With WC, we obtain for LaTi2Ir2 in I4/mmm, no. 139 a calculated bandgap of 0.00 eV. Calculations on MgHg2Se2Te in Imm2, no. 44 with DFT (PBEsol) (remark: doubtful) yield a mean κ_lat (T = 300 K) of 0.979 W m-1 K-1 and a κ_l,avg (300 K, no isotope scattering) of 0.982 W m-1 K-1. With PET-MAD-S 1.6 (machine-learned potential), we obtain for Zn4SeSPo2 in I-4, no. 82 (+3% uniaxial strain along [110], other dimensions held) a frequency of the lowest Γ-point optical mode (negative values denote imaginary frequencies) of 53.75 cm^-1. Calculations on ZrHf2SSe5 in P3m1, no. 156 (at 1.5 GPa) with hybrid DFT (HSE06) yield a calculated bandgap of 0.98 eV.